| formula | space group | method | remark | net magnetic moment μ [μB/atom] |
|---|---|---|---|---|
| LiHf2Rh | Fm-3m | PBEsol | - | 0.0 |
| RuB | P-6m2 | r2SCAN | - | 0.0 |
| Ta₄NiP | P4/mcc | r2SCAN | - | 0.0 |
| Cd₉O₂S₇ | P4̄m2 | r2SCAN | - | 0.0 |
| Ni3Sn-type Ni₃In | - | r2SCAN | - | 0.0 |
| Zr₉O₁₀ | Cm | r2SCAN | - | 0.0 |
| NaMgZnAlS₄ | I4̄ | r2SCAN | - | 0.0 |
| HfZr₂O₃ | P6̄2c | r2SCAN | - | 0.0 |
| Na₂FeAlO₄ | P4₁ | r²SCANh | - | 0.0 |
| HfTa₅C₄ | C2/m | r2SCAN | - | 0.0 |
| Ta₃GeC₂ | P6₃/mmc | r2SCAN | - | 0.0 |
| Lu2AgGa3 | P3m1 | r2SCAN | - | 0.0 |
| TiTa₄VW₄ | R3̄m | r2SCAN | the magnetic order is undecided | 0.0 |
| delafossite CuAlO2 | R-3m | r²SCAN+U | - | 0.0 |
| Zr₆Ge₂B | P6̄2m | PBEsol | - | 0.0 |
| rock-salt ZrN | Fm-3m | r2SCAN | - | 0.0 |